Calculated properties

SiH3SiHSiH3 adsorbed on Si-terminated MnP-type RhSi(011) (axes b < a < c) precovered with 4.4 CH2CHCH2 per nm² (1.58 nm² cell) was studied in rev-vdW-DF2 (remark: this method missed its lab check on clean surfaces; the layer rearranges into a higher form than its reference, and a lower one may exist; a pose with a barely broken bond is lower; an adsorbed state may be short-lived; an adsorbate has partly split), where its adsorption energy relative to that on the clean surface (positive = destabilized) equals 1.54 eV.
Ru(CH2CHCHCH2)(CO)3 adsorbed on Ru(0001) precovered with 7.5 NH per nm² (1.59 nm² cell) was studied in r2SCAN+rVV10//rev-vdW-DF2 (remark: the same calculation in rev-vdW-DF2 missed its lab check on clean surfaces; a ligand is bound by another atom than usual; the layer has a lower arrangement that the search missed; it binds differently on the clean surface), where its adsorption energy relative to that on the clean surface (positive = destabilized) equals 1.51 eV.